hexagonal HgWS$_{2}$ (P$\bar{6}$m2) / r2SCAN / total magnetic moment per atom 0.00 μB/atom
tetragonal Ba$_{3}$VSe$_{5}$ (I4/mcm) / r2SCAN+D4 (remark: the magnetic order is undecided) / total magnetic moment per atom 0.11 μB/atom
Ti4WGe3 (I4/mcm) / r2SCAN / total magnetic moment per atom 0.00 μB/atom
Sc5Sb3O12 (I-43m) / r2SCAN / total magnetic moment per atom 0.00 μB/atom
RbKCuVTe4 (P2/c) / r2SCAN+rVV10 / total magnetic moment per atom 0.00 μB/atom
hexagonal KTiW$_{3}$Si$_{8}$N$_{16}$ (P$\bar{6}$m2) / r2SCAN / total magnetic moment per atom 0.00 μB/atom
tetragonal Cu$_{2}$HgGa (P4/nmm) / r2SCAN / total magnetic moment per atom 0.00 μB/atom
hexagonal TaGa$_{3}$ (P6/mmm) / r2SCAN / total magnetic moment per atom 0.00 μB/atom
monoclinic gadolinium molybdate (C2/c) / HSE06 (remark: the magnetic order is undecided) / total magnetic moment per atom 0.00 μB/atom
monoclinic BaLaPd$_{4}$GeSi$_{3}$ (P2$_{1}$/m) / PBEsol / total magnetic moment per atom 0.00 μB/atom
monoclinic Zn$_{2}$BPN$_{4}$ (Pc) / r2SCAN / total magnetic moment per atom 0.00 μB/atom
tetragonal Ba$_{4}$Sr(O$_{2}$)$_{5}$ (I4/m) / r2SCAN / total magnetic moment per atom 0.00 μB/atom